DFT results

1. SnPdNa (I-42m, tetragonal): DFT (r2SCAN) magnetic moment 0.00 μB/atom
2. Al2Fe3Ce (Cmmm, orthorhombic): DFT (r2SCAN) calculated E_gap 0.00 eV
3. AuNa2RbS2 (C2/c, monoclinic): hybrid DFT (HSE06) mean atomic volume 27.2 Å³/atom
4. LaAu2 (P6/mmm): DFT (PBE) mass per unit volume 11.96 g/cm3, ΔE vs. competing phases -62 meV/atom, cohesive energy of the solid 4.26 eV/atom, electronic DOS g(EF) 0.80 per eV per atom
5. CsP2 (R-3m, rhombohedral): DFT (r2SCAN) formation enthalpy -0.50 eV/atom
6. FeYBr (P-3m1, trigonal): r2SCAN+rVV10 formation enthalpy -0.94 eV/atom
7. MgNdCsTe3 (Cmcm, orthorhombic): DFT (PBE) formation enthalpy -1.25 eV/atom
8. Rh3Pa3Sb4 (I-43d, cubic): r2SCAN+rVV10 magnetic moment 0.00 μB/atom